DFT results

1. Bi1 Co4 In4 Sb1 Sn2 (space group Pm, #6): DFT-LDA (remark: doubtful: it includes the strain energy of another functional's geometry) E_form 0.0 eV per atom
2. HfO2 (space group Pmn21): MACE-MPA-0 (machine-learned potential) E_form -3.7 eV per atom [measured: HfO2 (monoclinic, P21/c): formation enthalpy -1144.7 kJ/mol (298 K)]